{"formula": "monoclinic zirconia", "case": "Pd_Zr, charge +1, spin 1/2, about C1 symmetry, nucleus: O with 3 Zr at 2.03 to 2.18 Å, 2.99 Å from the atom with the most spin", "xc": "HSE06", "remark": "a lower, rearranged state exists", "¹⁷O A_iso [MHz]": -3.45, "electron–nuclear dipolar coupling constant T for ¹⁷O (A∥ = A_iso + 2T) [MHz]": -3.96, "nuclear quadrupole coupling constant of ¹⁷O [MHz]": -1.04, "quadrupolar asymmetry parameter η_Q": 0.66, "Voronoi atomic spin population ρ [electrons]": 0.021, "s-orbital spin population in the atom's PAW sphere [electrons]": 0.001}
{"formula": "polar orthorhombic hafnium oxide", "sg": "Pca21", "case": "V_O-Mg_Hf complex, charge +1, spin 1/2, on the O site with 3 Hf at a mean 2.10 Å, about C1 symmetry, nucleus: O with 4 Hf at 2.14 to 2.21 Å, 2.69 Å from the atom with the most spin", "xc": "PBEsol on HSE06 geometries", "remark": "this charge is never the stable one; the electron may be partly the host's own", "¹⁷O A_iso [MHz]": -0.88, "electron–nuclear dipolar coupling constant T for ¹⁷O (A∥ = A_iso + 2T) [MHz]": -4.64, "nuclear quadrupole coupling constant of ¹⁷O [MHz]": -1.72, "Voronoi atomic spin population ρ [electrons]": 0.026}
{"formula": "HfSiO4", "sg": "I41/amd", "case": "Al on Si's site next to F on O's site, charge +1, spin 1/2, about C1 symmetry, nucleus: O with 1 Si at 1.63 Å and 2 Hf at 2.13 to 2.27 Å, 2.77 Å from the atom with the most spin", "xc": "DD-PBE0 on HSE06 geometries", "¹⁷O A_iso [MHz]": -3.83, "electron–nuclear dipolar coupling constant T for ¹⁷O (A∥ = A_iso + 2T) [MHz]": -4.37, "nuclear quadrupole coupling constant of ¹⁷O [MHz]": -2.62, "Voronoi atomic spin population ρ [electrons]": 0.022}
{"formula": "sapphire (alumina)", "case": "Ru_Al, charge +1, spin 1, about C1 symmetry, nucleus: O with 3 Al at 1.86 to 2.02 Å and 1 Ru at 1.95 Å, 1.95 Å from the atom with the most spin", "xc": "r2SCAN on HSE06 geometries", "remark": "in a test radical the isotropic part was over 25% off the all-electron value", "¹⁷O A_iso [MHz]": -6.48, "electron–nuclear dipolar coupling constant T for ¹⁷O (A∥ = A_iso + 2T) [MHz]": 3.96}
{"formula": "hexagonal lanthanum oxide", "case": "Si_La-N_O complex, charge +3, spin 1/2, on the O site with 4 La at a mean 2.39 Å, about C1 symmetry, nucleus: O with 1 Si at 1.64 Å and 3 La at 2.43 to 2.59 Å, 2.75 Å from the atom with the most spin", "xc": "PBEsol on HSE06 geometries", "¹⁷O A_iso [MHz]": -3.81, "electron–nuclear dipolar coupling constant T for ¹⁷O (A∥ = A_iso + 2T) [MHz]": -3.25, "nuclear quadrupole coupling constant of ¹⁷O [MHz]": -1.98, "Voronoi atomic spin population ρ [electrons]": 0.020}
{"formula": "beta-gallium oxide", "case": "Be_Ga-Al_Ga complex, charge +1, spin 1, on the Ga site with 4 O at a mean 1.84 Å and the Ga site with 6 O at a mean 2.00 Å, about C1 symmetry, nucleus: O with 3 Ga at 1.87 to 1.98 Å, 4.65 Å from the atom with the most spin", "xc": "HSE06", "¹⁷O A_iso [MHz]": -24.0, "electron–nuclear dipolar coupling constant T for ¹⁷O (A∥ = A_iso + 2T) [MHz]": -18.0, "nuclear quadrupole coupling constant of ¹⁷O [MHz]": 1.60, "quadrupolar asymmetry parameter η_Q": 0.11, "Voronoi atomic spin population ρ [electrons]": 0.211, "s-orbital spin population in the atom's PAW sphere [electrons]": 0.007}
{"formula": "bixbyite indium oxide", "sg": "Ia-3", "case": "Os_In, charge +1, spin 1, on the In site with 6 O at a mean 2.18 Å, about Ci symmetry, nucleus: O with 1 Os at 1.99 Å and 3 In at 2.22 to 2.29 Å, 1.99 Å from the atom with the most spin, mean of 2 alike", "xc": "r2SCAN on HSE06 geometries", "remark": "in a test radical the isotropic part was over 25% off the all-electron value", "¹⁷O A_iso [MHz]": -6.88, "electron–nuclear dipolar coupling constant T for ¹⁷O (A∥ = A_iso + 2T) [MHz]": 3.68}
{"formula": "MgO", "sg": "Fm-3m", "case": "Pd on Mg's site, charge +1, spin 1/2, about D4h symmetry, nucleus: O with 5 Mg at 2.05 to 2.11 Å and 1 Pd at 2.21 Å, 2.21 Å from the atom with the most spin, mean of 2 alike", "xc": "r2SCAN on HSE06 geometries", "remark": "in a test radical the isotropic part was over 25% off the all-electron value", "¹⁷O A_iso [MHz]": -80.5, "electron–nuclear dipolar coupling constant T for ¹⁷O (A∥ = A_iso + 2T) [MHz]": -25.9}
{"formula": "HZO", "sg": "Pc", "case": "N_O-C_O complex, polar orthorhombic phase, Hf and Zr in alternate (001) planes, charge 0, spin 1/2, on the O site with 2 Hf and 2 Zr at a mean 2.19 Å and the O site with 2 Hf and 2 Zr at a mean 2.19 Å, about C1 symmetry, nucleus: O with 2 Zr at 2.03 to 2.18 Å and 1 Hf at 2.10 Å, 2.73 Å from the atom with the most spin", "xc": "DD-PBE0 on HSE06 geometries", "¹⁷O A_iso [MHz]": -8.42, "electron–nuclear dipolar coupling constant T for ¹⁷O (A∥ = A_iso + 2T) [MHz]": -4.07, "nuclear quadrupole coupling constant of ¹⁷O [MHz]": 1.47, "Voronoi atomic spin population ρ [electrons]": 0.030}
{"formula": "cubic yttrium oxide", "case": "Zr_Y-Zr_Y complex, charge -1, spin 1/2, on the Y site with 6 O at a mean 2.28 Å and the Y site with 6 O at a mean 2.28 Å, about C1 symmetry, nucleus: O with 2 Zr at 2.16 to 2.33 Å and 2 Y at 2.27 to 2.30 Å, 2.16 Å from the atom with the most spin", "xc": "DD-PBE0 on HSE06 geometries", "¹⁷O A_iso [MHz]": -6.55, "electron–nuclear dipolar coupling constant T for ¹⁷O (A∥ = A_iso + 2T) [MHz]": -3.64, "nuclear quadrupole coupling constant of ¹⁷O [MHz]": -0.83, "Voronoi atomic spin population ρ [electrons]": 0.055}
{"formula": "rutile titanium dioxide", "case": "V_O-Ga_Ti complex, charge +2, spin 1/2, about C1 symmetry, nucleus: O with 3 Ti at 1.90 to 2.01 Å, 2.77 Å from the atom with the most spin, mean of 2 alike", "xc": "DD-PBE0 on HSE06 geometries", "¹⁷O A_iso [MHz]": -4.78, "electron–nuclear dipolar coupling constant T for ¹⁷O (A∥ = A_iso + 2T) [MHz]": -4.72, "nuclear quadrupole coupling constant of ¹⁷O [MHz]": 1.58, "Voronoi atomic spin population ρ [electrons]": 0.027}
{"formula": "low quartz (silica)", "case": "Cu_i-Zr_Si complex, charge 0, spin 1/2, about C1 symmetry, nucleus: O with 2 Si at 1.63 to 1.64 Å and 1 Cu at 2.19 Å, 2.19 Å from the atom with the most spin", "xc": "DD-PBE0 on HSE06 geometries", "remark": "this charge is never the stable one", "¹⁷O A_iso [MHz]": -20.6, "electron–nuclear dipolar coupling constant T for ¹⁷O (A∥ = A_iso + 2T) [MHz]": -1.73, "nuclear quadrupole coupling constant of ¹⁷O [MHz]": -5.26, "Voronoi atomic spin population ρ [electrons]": 0.016}
{"formula": "rutile germanium dioxide", "sg": "P42/mnm", "case": "Si_Ge-Ga_Ge complex, charge +1, spin 1, about Cs symmetry, nucleus: O with 2 Ge at 1.98 to 2.01 Å and 1 Ga at 2.10 Å, with the most spin", "xc": "PBEsol on HSE06 geometries", "remark": "not a gapped ground state in this method", "¹⁷O A_iso [MHz]": -9.16, "electron–nuclear dipolar coupling constant T for ¹⁷O (A∥ = A_iso + 2T) [MHz]": -33.1, "nuclear quadrupole coupling constant of ¹⁷O [MHz]": -2.28, "Voronoi atomic spin population ρ [electrons]": 0.447}